Simulation summary

Hg₂GeO₄ (#70)
functional: r2SCAN+rVV10
mean on site force constant (Hg): 183 N/m
mean on site force constant (Ge): 543 N/m
mean on site force constant (O): 224 N/m

Ti₃Cu₂O₈ (#12)
functional: r2SCAN meta-GGA
mean on site force constant (Cu): 158 N/m
mean on site force constant (Ti): 316 N/m
mean on site force constant (O): 209 N/m

PaTl₂Br₆ (#14)
functional: r2SCAN+rVV10
mean on site force constant (Tl): 21 N/m
mean on site force constant (Pa): 210 N/m
mean on site force constant (Br): 53 N/m

SrBaNF (#160)
functional: r2SCAN meta-GGA
mean on site force constant (Ba): 100 N/m
mean on site force constant (Sr): 101 N/m
mean on site force constant (N): 91 N/m
mean on site force constant (F): 30 N/m

Ni₃Ba₂O₈ (#12)
functional: r2SCAN+U
mean on site force constant (Ba): 123 N/m
mean on site force constant (Ni): 503 N/m
mean on site force constant (O): 211 N/m

AuSb₂F₁₂ (#2)
functional: r2SCAN+rVV10
mean on site force constant (Au): 214 N/m
mean on site force constant (Sb): 779 N/m
mean on site force constant (F): 163 N/m

Zn₄Pd₄La₃ (#71)
functional: r2SCAN meta-GGA
mean on site force constant (La): 75 N/m
mean on site force constant (Pd): 71 N/m
mean on site force constant (Zn): 75 N/m

CaTa2O6 (Pnma)
functional: r2SCAN meta-GGA
mean on site force constant (Ca): 109 N/m
mean on site force constant (Ta): 511 N/m
mean on site force constant (O): 232 N/m

cryolite-type sodium hexafluorochromate(III)
functional: r2SCAN+U
mean on site force constant (Na): 59 N/m
mean on site force constant (Cr): 484 N/m
mean on site force constant (F): 119 N/m

cubic boron arsenide (#216)
functional: r2SCAN meta-GGA
mean on site force constant (B): 268 N/m
mean on site force constant (As): 321 N/m

BiYO₄ (#13)
functional: r2SCAN meta-GGA
mean on site force constant (Y): 206 N/m
mean on site force constant (Bi): 422 N/m
mean on site force constant (O): 179 N/m

rock-salt TiN (Fm-3m)
functional: r2SCAN meta-GGA
mean on site force constant (Ti): 197 N/m
mean on site force constant (N): 240 N/m

V₂Si₂O₇ (#227)
functional: r2SCAN+U
mean on site force constant (V): 246 N/m
mean on site force constant (Si): 524 N/m
mean on site force constant (O): 333 N/m

NdVO4 (I41/amd)
functional: r2SCAN meta-GGA
mean on site force constant (Nd): 213 N/m
mean on site force constant (V): 812 N/m
mean on site force constant (O): 237 N/m

AlGaS₃ (#9)
functional: r2SCAN meta-GGA
mean on site force constant (Ga): 186 N/m
mean on site force constant (Al): 204 N/m
mean on site force constant (S): 159 N/m

VNbBaO₆ (#143)
functional: r2SCAN meta-GGA
mean on site force constant (Ba): 79 N/m
mean on site force constant (Nb): 556 N/m
mean on site force constant (V): 507 N/m
mean on site force constant (O): 224 N/m

LaCaNaH₆ (#143)
functional: r2SCAN meta-GGA
mean on site force constant (Na): 33 N/m
mean on site force constant (Ca): 97 N/m
mean on site force constant (La): 201 N/m
mean on site force constant (H): 44 N/m

rhombohedral trinickel diselenide (#155)
functional: r2SCAN meta-GGA
mean on site force constant (Ni): 137 N/m
mean on site force constant (Se): 170 N/m

Ca₂Mg(PO₄)₂·2H₂O (#2)
functional: r2SCAN meta-GGA
mean on site force constant (Ca): 118 N/m
mean on site force constant (Mg): 180 N/m
mean on site force constant (H): 229 N/m
mean on site force constant (P): 1010 N/m
mean on site force constant (O): 371 N/m

P₂S₇ (#2)
functional: r2SCAN+rVV10
mean on site force constant (P): 370 N/m
mean on site force constant (S): 168 N/m

NiCoGaO4 (P4122)
functional: r2SCAN+U
mean on site force constant (Ni): 250 N/m
mean on site force constant (Co): 481 N/m
mean on site force constant (Ga): 320 N/m
mean on site force constant (O): 257 N/m

BiSe2 (C2/m)
functional: r2SCAN+rVV10
mean on site force constant (Bi): 88 N/m
mean on site force constant (Se): 94 N/m

MnSb2O6 (P-31m)
functional: r2SCAN+U
mean on site force constant (Mn): 92 N/m
mean on site force constant (Sb): 602 N/m
mean on site force constant (O): 237 N/m

La₂OC₂N₄ (#15)
functional: r2SCAN meta-GGA
mean on site force constant (La): 165 N/m
mean on site force constant (C): 861 N/m
mean on site force constant (O): 121 N/m
mean on site force constant (N): 476 N/m